Computed values

DFT-PBEsol run on RuFe2Cr12 (space group #87) finished: total magnetic moment per atom = 0.21 μ_B/atom
DFT-PBEsol run on (311) Mn3Ge surface (space group #221), 5.4 Å slab (remark: doubtful) finished: total magnetic moment per atom = 0.94 μ_B/atom